Calculated properties

Crystal  Space group  Case  Theory  Remark  Initial-state part of the Pt 4f shift (relative to Pt on Ti's site at charge 0) [eV]
rutile TiO2  P42/mnm  Pt on Ti's site, charge -2, atom: Pt with 6 O at 2.02 to 2.05 Å, part of the defect  r2SCAN ΔSCF  such values missed their lab check, which had only other elements; the ground state's spin is unsure  -1.22